Task: estimate the HSE06 result for Ba3LaAlGeO8 (P21/m).
Answer: calculated minimum vertical gap between the valence and conduction bands 5.56 eV and calculated band gap with SOC 5.56 eV

Task: estimate the HSE06 result for Hg2CdSe2S (Cmc21).
Answer: calculated E_gap 0.6 eV

Task: estimate the strained cells' stresses (r2SCAN+rVV10) result for Ga2GeTe (I-42d) (temperature: 300, carriers: holes, doping: 19).
Answer: AMSET input longitudinal modulus 101 GPa

Q: What does r²SCAN give for tetragonal Ti2N2F (I4/mmm, No. 139)?
A: The mass density is 4.51 g/cm3, the formation energy ΔEcp relative to the most competing phases is -27 meV atom⁻¹, the E_coh is 6.28 eV/atom and the electronic DOS g(EF) is 0.39 per eV per atom.

Q: What does r²SCAN give for the (210) surface plane of cubic AlRhNb6 (Pm-3, No. 200)?
A: The surface energy σ is 2.5 J m-2.

Q: What does r²SCAN give for CaLa(O2)2F (Cm)?
A: The ΔHf is -2.7 eV/atom.

Task: estimate the Boltzmann equation in PET-MAD, on a structure that the potential relaxed and DFT didn't result for CsPO3 (P-421c) (temperature: 300).
Answer: average phonon broadening relative to mode frequency at room temperature from the BTE with a machine-learning force field 9.90 %

Q: What does r²SCAN give for the (11-20) surface plane of rhombohedral AlIrSi6 (R-3m, No. 166)?
A: The electron work function is 4.7 eV.

Task: estimate the r²SCAN result for half-Heusler CoTiSb (F-43m, No. 216).
Answer: LTC in the direction of easiest heat flow at room temperature from the phonon Boltzmann equation at the r2SCAN level 24.97 W/m-K

Task: estimate the r2SCAN+U result for rhombohedral Mo6ScLa7O30 (R-3, No. 148).
Answer: magnetic moment 0.0 Bohr magnetons per atom

Q: What does r2SCAN+rVV10 give for rhombohedral Li7N2H (R-3m, No. 166)?
A: The shear modulus μ is 33 GPa and the Young's modulus is 78 GPa.

Task: estimate the r2SCAN+rVV10 result for cubic Sn4Ru3Sb3 (Im-3m, No. 229).
Answer: mass density 9.26 g/cm3, formation energy ΔEcp relative to the most competing phases 4 meV atom⁻¹ and E_coh 4.47 eV/atom

Task: estimate the r²SCAN result for the (112) surface plane of monoclinic YCa2C6 (C2/m, No. 12).
Answer: surface energy σ 0.6 J m-2

Q: What does r²SCAN give for the (110) surface plane of tetragonal Ni4SiB (P4/nbm, No. 125) (non-spin-polarized)?
A: The surface energy σ is 2.3 J m-2.

Task: estimate the r2SCAN+rVV10 result for monoclinic AsTe2 (P21/c, No. 14).
Answer: mean atomic volume 31 Å³ per atom

Q: What does r²SCAN give for the (11-20) surface of Mg4P6N12Te (R3m)?
A: The surface energy σ is 1.8 J m-2.